silver copper gallium oxide (AgCuGa₂O₄) (P-6m2) was studied in r2SCAN, where its static dielectric constant equals 10.3.

strontium bismuth oxide (Sr₄Bi₂O) (I4mm) was studied in r2SCAN (remark: signs depend on the cell's orientation), where its second-harmonic coefficient (d31) equals -8.88 pm/V and its second-harmonic coefficient (d33) equals 5.99 pm/V.

Within r2SCAN, Dy3WO6(BO3) (P63) is found to have a highest phonon frequency of 1384 cm-1, a highest longitudinal phonon frequency at gamma of 1384 cm-1, a mean phonon frequency of 412 cm-1, a Debye temperature of the mean phonon frequency of 790 K, a widest phonon gap of 325 cm-1 and a zero point energy of 76.6 meV/atom.

rosiaite-type calcium metaantimonate (T = 600 K) was studied in r2SCAN, where its lattice thermal conductivity equals 6.1 W/(m K), its isotopically pure lattice thermal conductivity equals 6.2 W/(m K), its lattice thermal conductivity in 100 nm grains equals 4.7 W/(m K), its lattice thermal diffusivity equals 2.2 mm²/s, its isochoric heat capacity equals 2.84 MJ/(m³ K) and its heat capacity weighted anharmonic linewidth percent of frequency equals 2.0.

moganite (silicon(IV) oxide) was studied in r2SCAN, where its static dielectric constant equals 4.4. In the lab, SiO2 (amorphous) shows a static permittivity of 3.9 (298 K).

Within r2SCAN+SOC, PdNi₃TiZrHfAs₄ (Pm) (remark: The undoped crystal's own electrons and holes change the coefficient by 10 μV/K or more up to 10²⁰ per cm³ at 300 K, up to 10²¹ at 600 K and up to 10²¹ at 900 K, and the second set's often at heavier doping and lower temperature too. Those values, of which some even have their sign reversed, hang on the overlap, and on giving electrons and holes the same relaxation time. r2SCAN can close a real gap. HSE06 gives these bands no gap) is found to have a undoped Seebeck coefficient (300 K) of -6 μV/K, a undoped Seebeck coefficient (600 K) of -11 μV/K and a undoped Seebeck coefficient (900 K) of -13 μV/K.

Within r2SCAN, barium silver vanadium sulfide (BaAg₂VS₄) (I222) (remark: may be too low, without LO-TO splitting) is found to have a highest phonon frequency of 437 cm-1.

potassium hexafluoroaurate(V) (R-3m) was studied in r2SCAN (remark: has imaginary modes; without LO-TO splitting), where its highest zone-center phonon frequency equals 625 cm⁻¹.

Within r2SCAN+SOC, p-type carriers in neodymium palladium arsenide (NdPdAs) (P6₃/mmc) (remark: The undoped crystal's own electrons and holes change the coefficient by 10 μV/K or more up to 10²⁰ per cm³ at 300 K, up to 10²¹ at 600 K and up to 10²¹ at 900 K, and the second set's often at heavier doping and lower temperature too. Those values, of which some even have their sign reversed, hang on the overlap, and on giving electrons and holes the same relaxation time. r2SCAN can close a real gap. In the DFT code and without spin-orbit coupling, HSE06 gives these bands no gap) is found to have a Seebeck coefficient at 900 K (doping 1e+18 per cm³) of -15 μV/K, a Seebeck coefficient at 900 K (doping 1e+19 per cm³) of -14 μV/K, a Seebeck coefficient at 900 K (doping 1e+20 per cm³) of -12 μV/K and a Seebeck coefficient at 900 K (doping 1e+21 per cm³) of 16 μV/K.

LaAg3Se3 (R-3) was studied in HSE06+SOC, where its undoped Seebeck coefficient (900 K) equals -641 μV/K.

Within r2SCAN+SOC, p-type carriers in D022 vanadium trialuminide (I4/mmm) (remark: The undoped crystal's own electrons and holes change the coefficient by 10 μV/K or more up to 10²¹ per cm³ at 300 K, up to 10²¹ at 600 K and up to 10²¹ at 900 K, and the second set's often at heavier doping and lower temperature too. Those values hang on the overlap, and on giving electrons and holes the same relaxation time. HSE06 gives these bands no gap) is found to have a highest power factor over relaxation time (300 K) of 8.8 ×10¹⁰ W/(m K² s), a highest power factor over relaxation time (600 K) of 13 ×10¹⁰ W/(m K² s) and a highest power factor over relaxation time (900 K) of 16 ×10¹⁰ W/(m K² s).

P-type carriers in titanium tin oxide (TiSnO₄) (I4₁md) was studied in r2SCAN+SOC, where its Seebeck coefficient at 300 K (doping 1e+18 per cm³) equals 567 μV/K, its Seebeck coefficient at 300 K (doping 1e+19 per cm³) equals 370 μV/K, its Seebeck coefficient at 300 K (doping 1e+20 per cm³) equals 182 μV/K and its Seebeck coefficient at 300 K (doping 1e+21 per cm³) equals 53 μV/K.